First-principles data

According to DFT-r2SCAN, interstitial H at the Σ9 (221)[1-10] symmetric tilt grain boundary in fluorite CoSi2 (0.79 solute atoms per nm²) (remark: not checked against measurements) has a ΔE_seg, most stable site, referenced to the like site in bulk CoSi2 (negative for binding) of -0.69 eV.